Computed values

| compound | symmetry | system | method | remark | electron affinity [eV] | observed |
|---|---|---|---|---|---|---|
| InGaS2 | - | sheet | PBE+D3 | doubtful | 4.46 | - |
| ordered Mg0.25Cd0.75Te(11-20) surface | R3m, No. 160 | 4.6 Å film | DFT (PBEsol) | - | 3.33 | - |
| AlSb(1 0 0) surface | Cmcm, No. 63 | 5.5 Å film | r2SCAN meta-GGA | - | 4.64 | AlSb (zincblende, F-43m): electron affinity = 3.65 eV |
| monoclinic Cu2GeS3(0 1 0) surface | - | 16.7 Å film | HSEsol | - | 4.36 | - |